formula; symmetry; method; Bader partial charge averaged over Ca sites [e]; Bader partial charge averaged over Pt sites [e]; Bader partial charge averaged over In sites [e]
CaPtIn2; Cmcm; r2SCAN meta-GGA; 1.40; -1.59; 0.10